| Compound | Space group | Case | Theory | Calculated widest gap near the Fermi level [eV] | Calculated gap between filled and empty levels [eV] |
|---|---|---|---|---|---|
| TaIrSi | F-43m, #216 | Al substituting for Si (AlSi), 1 of 16 replaced | HSE06 | 1.249 | 0.000 |